When a Ga atom (neighbours O at 1.90, 1.93, 1.93 and 1.98 Å; H at 1.68 Å; nearest metal Zn at 3.03 Å; 1.68 Å from the defect) at an O vacancy holding one H (charge -1; as H on metal; the missing O was bonded to 2 In and 1 Ga; nearest metals In at 1.4 Å, In at 2.1 Å, Ga at 2.7 Å, Ga at 3.2 Å and Zn at 3.2 Å) in a-InGaZnO₄ at a low density of 5.53 g/cm³ is calculated with r2SCAN ΔSCF (remark: not checked against measurements; a learned potential made the glass; it may ionize in a larger cell; metals trap two of the electrons, and in HSE06 such forms are almost never as stable as charge +1; without the cell's charged background, about 0.2 eV higher per unit of positive charge), the Ga 2p core-level shift (CLS) from the mean Ga binding energy in the pristine film is -0.44 eV.